First-principles data

Compound, Symmetry, Case, Theory, Remark, Result
ZrGe₂O₆, "P3̄1m, #162", -, HSE, -, volume 10 Å³/atom
Sc4GaAlN2, P-6m2, -, PET-OMAD-S (machine-learned potential), without LO-TO splitting, highest zone-center phonon frequency 484 cm-1
BeCd₂SeTe₂, "Imm2, #44", -, SCAN, doubtful: it includes the strain energy of another functional's geometry, formation energy -0.5 eV/atom
ScIn₃S₆, "P2₁/m, #11", "(0 1 0)-oriented surface, 3.8 Å film", HSE, -, calculated smallest direct gap 2.677 eV